| crystal | space group | case | method | result |
|---|---|---|---|---|
| cubic lead fluoride | Fm-3m | (211)-oriented surface | r2SCAN+rVV10 | surface formation energy 0.47 J m⁻² |
| tetragonal HfScF₇ | P4₂nm | - | r²SCAN | theoretical density 4.78 g/cm³; cohesion energy 5.97 eV atom⁻¹ |